Calculated properties

B3 BeS, Sn<sub>Be</sub> defect, 1/27 substitution; HSE06; lattice constant a: 4.917 angstrom; average bond length at the dopant site (4 nearest neighbors): 2.577 angstrom; relative change in mean atomic volume: 4.000 %
Y<sub>3</sub>ZnAl<sub>2</sub> (space group P4/mmm), Ni<sub>Al</sub> defect, 1/8 substitution; r2SCAN; lattice constant a: 3.565 angstrom; length of lattice vector c: 10.83 angstrom; average bond length at the dopant site (8 nearest neighbors): 3.008 angstrom; relative change in mean atomic volume: -0.721 %
Mg<sub>7</sub>Pt<sub>2</sub>Au<sub>2</sub> (space group Imm2); r2SCAN; lattice constant a: 4.296 angstrom; lattice parameter b: 12.53 angstrom; length of lattice vector c: 7.422 angstrom
V5Ir (space group Cmmm); r2SCAN; lattice constant a: 4.297 angstrom; lattice parameter b: 12.52 angstrom; length of lattice vector c: 2.955 angstrom; crystal density: 9.342 g/cm^3; mean nearest-neighbour distance: 2.540 angstrom; separation of the closest pair of atoms: 2.524 angstrom
Au (space group I4/mmm), Ga<sub>Au</sub> defect, 1/36 substitution; r2SCAN; lattice constant a: 2.918 angstrom; length of lattice vector c: 4.110 angstrom; average bond length at the dopant site (12 nearest neighbors): 2.885 angstrom; relative change in mean atomic volume: -0.237 %
La2Ga2Sn (space group P4/mbm); r2SCAN; lattice constant a: 7.507 angstrom; length of lattice vector c: 4.689 angstrom
alpha-Co (space group P6<sub>3</sub>/mmc), Sc<sub>Co</sub> defect, 1/36 substitution; PBEsol; lattice constant a: 2.471 angstrom; length of lattice vector c: 4.000 angstrom; average bond length at the dopant site (12 nearest neighbors): 2.544 angstrom; relative change in mean atomic volume: 1.862 %
15R-SiC (space group R3m), Nb substituting for Si (site 2 of 5), 1 in 20; r2SCAN; lattice constant a: 3.101 angstrom; length of lattice vector c: 38.02 angstrom; average bond length at the dopant site (4 nearest neighbors): 2.049 angstrom; relative change in mean atomic volume: 2.169 %